First-principles data

crystal, symmetry, system, method, remark, result
LaRh2P2, Cmme, "Y-on-La substitution, 1 of 6 replaced", r2SCAN, -, ΔE_sub 0.24 eV
Mg5ZnO6, P4/mmm, "Au-on-Zn substitution, 1 of 4 replaced", PBEsol, doubtful, total spin magnetic moment of the cell 0.375 μ_B; largest atomic spin magnetic moment 0.166 μ_B
Mg3Zr4, P6_3/m, "(0001) surface plane, 9.9 Å thick film", rev-vdW-DF2, doubtful: it includes the strain energy of another functional's geometry, surface formation energy 1.34 J/m^2
AgCuZn2, R-3m, "(11-20) surface, 5.5 Å film", vdW-DF-C09, doubtful, "near-Fermi-level density of states (DOS, window half-width ≈ 0.2 eV) 0.325 states/eV per atom"
Rb4SeTe, R-3m, -, r2SCAN, -, polycrystalline shear modulus in the Voigt-Reuss-Hill approximation 5.84 GPa; Hill-averaged Young's modulus 15.36 GPa; elastic stiffness coefficient c11 21.06 GPa; elastic stiffness coefficient c12 9.93 GPa; elastic stiffness coefficient c13 10.25 GPa; elastic stiffness coefficient c33 21.53 GPa
La4Ag3Cu, P4/mmm, "(110) surface plane, 10.5 Å thick film", HSE03, doubtful, "near-Fermi-level density of states (DOS, window half-width ≈ 0.2 eV) 0.853 states/eV per atom"
Nb5VW4, P4/mmm, -, r2SCAN, -, unit cell dimension a 3.218 Å; c-axis lattice parameter 16.05 Å; mass per unit volume 12.49 g/cm3; avg. NN distance r_NN 2.780 Å; smallest interatomic separation 2.763 Å
In3Ga3Se5Te, P3m1, "Tl-on-In substitution (site 3 of 3), 1 of 9 replaced", HSE06+D3(BJ), -, computed max. energy gap near E_F 1.042 eV; computed E_gap (HOMO-LUMO) 1.042 eV
MoCr, Cmmm, "(010) surface plane, 10.7 Å thick film", PBEsol, -, computed E_g 0.00 eV
Cd3S2Se, Cc, "(010) surface plane, 10.9 Å thick film", TM, doubtful: it includes the strain energy of another functional's geometry, surface formation energy 0.38 J/m^2
triclinic CuWO4, P-1, "Fe substituting for Cu, 1 in 4", r2SCAN, not the ground state, largest atomic spin magnetic moment 3.969 μ_B
SrMg2H6, P-31m, "(10-11) surface plane, 10.0 Å thick film", r2SCAN, -, computed E_g 3.53 eV